[ωB97M-V//ωB97X-D3(BJ)] gas-phase electron–WBr₄ collision process yielding the WBr₃⁺ fragment ion, a neutral Br atom and 2 free electrons (remark: not checked against measurements; a ground state's spin is unsure): 0 K thermochemical threshold energy = 11.24 eV
[LAK on r2SCAN geometries] non-crystalline In–Ga–Zn oxide with [In]:[Ga]:[Zn] = 1:3:6, O atom (bonded to 1 Ga and 3 Zn; 3.59 Å from the defect) at an O vacancy (charge 0; the missing O was bonded to 1 In and 2 Zn; nearest metals Zn at 1.6 Å, Zn at 1.7 Å, In at 1.9 Å, Zn at 3.0 Å and Zn at 3.0 Å) (remark: such values missed their lab check; a learned potential made the glass): oxygen-17 quadrupolar coupling C_Q = -1.95 MHz
[r2SCAN] monoclinic HfO2 (space group P21/c), F on O's site next to interstitial H, on the O site with 3 Hf neighbours at a mean 2.08 Å, net spin 1 μB at charge +1 and 0 μB at charge 0, in a metastable form at charge +1 (remark: one charge is never the lowest (negative U); one vibration describes it poorly; the host also self-traps holes; such barriers missed their lab check, and real ones can be far lower): classical barrier for hole capture at charge state 0 (configuration-coordinate diagram) = 0.00 eV, Marcus barrier for hole capture in charge state 0 = 0.02 eV
[CCSD(T)//ωB97X-D3(BJ)] dissociative ionization of gaseous CoCl(CO)₂ by electron impact to give CoCl(CO) + CO⁺ + 2 e⁻ (remark: not checked against measurements): 0 K thermochemical threshold energy = 14.96 eV
[r2SCAN] a-InGaZnO₄, O atom (bonded to 2 In and 2 Ga; 3.84 Å from the defect) at interstitial H (charge +1; as a hydroxyl; nearest metals Ga at 2.3 Å, Zn at 2.6 Å, In at 2.8 Å, In at 2.9 Å and In at 3.0 Å) (remark: not checked against measurements; a learned potential made the glass; includes a lasting rearrangement of the glass; without the cell's charged background, about 0.2 eV higher per unit of positive charge; with the core hole its sign may differ): initial-state oxygen 1s core-electron binding energy minus its mean value in the film without defects = 0.13 eV, ΔEB(O 1s, initial state) with respect to the same site in the defect-free cell = 0.31 eV
[PBE0-D3(BJ)//ωB97X-D3(BJ)] F atom loss from gaseous SnF₂ to form SnF (remark: not checked against measurements): bond strength (BDE, 0 K) = 5.10 eV
[scalar-relativistic r2SCAN] Al–Mo pair (neutral atoms, isolated), lowest electronic state found, classical scattering by the repulsive part of the potential, Al striking Mo at rest, by laboratory energy (remark: not checked against measurements): Sn at 128 eV = 164 eV Å², Sn at 384 eV = 288 eV Å², Sn at 1281 eV = 463 eV Å², Sn at 3844 eV = 659 eV Å²
[r2SCAN+rVV10//rev-vdW-DF2] the reaction chain-C6* → CCCCC* + C* on Si-terminated tetragonal MoSi2(112), chain-C6: a chain of bare carbon atoms (remark: the same calculation in rev-vdW-DF2 missed its lab check; the surface itself rearranges; only an estimate, as no saddle converged): barrier height from the adsorbed reactant to the transition state = 2.05 eV
[ωB97M-V/SMD//B3LYP-D4] the aqueous cleavage of the Si-O bond of Si(OH)3-OZr(OH)3 (a cluster model of a silicate of Zr) by acid hydrolysis with H3O⁺, 3 further explicit waters, etchant at 1 mol/L, associative path (remark: this method missed its lab check; includes the metal's uptake of water; the metal may hold too few waters; forms with a further bridge, which can be much lower, were left out): product complex (PC) electronic energy relative to infinitely separated reactants = -117.1 kJ/mol
[optB88-vdW//rev-vdW-DF2] the reaction SiF3* → SiF2* + F* on Si-terminated C54-TiSi2(111) (remark: not checked against measurements): reaction energy E_rxn, non-interacting separate adsorbates = 0.51 eV
[ωB97X-D3(BJ)] gaseous AsCl2(NEt2)⁻, doublet, anion of: dichloro(diethylamino)arsine: As–Cl interatomic distance (central atom to ligand) = 2.522 Å, As-N internuclear distance = 1.814 Å, θ(Cl–As–Cl) = 176 deg, angle between the As–Cl and As–N bonds = 92 deg
[r2SCAN+rVV10] pseudomorphic Cu/Al(110), 1 monolayer: vacuum level relative to the Fermi level = 4.56 eV, shortest distance between the first layer and substrate Al atoms = 2.40 Å, top-layer spin magnetic moment per atom (Hirshfeld, absolute value) = 0.00 Bohr magnetons, top-layer εd relative to EF = -3.22 eV